Calculations on SrCaNCl in R-3m with HSE06 yield a computed smallest direct gap of 3.188 eV.
With BEEF-vdW, we obtain for Ra2YBiO6 in #12 a computed smallest direct gap of 1.700 eV.
Calculations on orthorhombic SiSe2 with r2SCAN+D3(BJ) (remark: doubtful: two programs disagree under rev-vdW-DF2) yield a computed smallest direct gap of 2.290 eV.
With HSE06, we obtain for TlCdFBr2 in #11 a computed smallest direct gap of 4.082 eV.